{"compound": "ReMoO6", "space_group": "No. 129", "method": "GGA-PBEsol", "E − E(P4212 ordering) [meV per atom]": -11.40}